cubic AlGaPt (F-43m, cubic)
functional: DFT-PBEsol
E_f: -0.73 eV atom⁻¹

monoclinic Cu3Ge4As7 (C2, monoclinic)
functional: DFT-r2SCAN
E_f: -0.04 eV atom⁻¹

hexagonal BeS (P63mc, hexagonal)
functional: r²SCAN+rVV10
atomic volume: 14.3 Å³/atom

CoPtBe2 (Fm-3m)
functional: DFT-PBEsol
E_f: -0.61 eV atom⁻¹

triclinic NH4GeH2Cl (P-1, triclinic)
functional: r²SCAN+rVV10
total magnetic moment per atom: 0.00 Bohr magnetons per atom

orthorhombic Cu3I2Cl (Imm2, orthorhombic)
functional: r²SCAN+D4
total magnetic moment per atom: 0.00 Bohr magnetons per atom

rhombohedral SnLaSbO6 (R3, rhombohedral)
functional: DFT-r2SCAN
effective mass of electrons: 0.43 m_0

rhombohedral Ni3CoP12 (R-3, rhombohedral)
functional: DFT-r2SCAN
photon-energy span of the hyperbolic band: 0.00 eV
CIE 1976 a,b chroma: 4
L*: 76
color coordinate a*: -3
b* component in CIE L*a*b* color space: -2
total solar absorptance of a smooth, flat surface: 53 %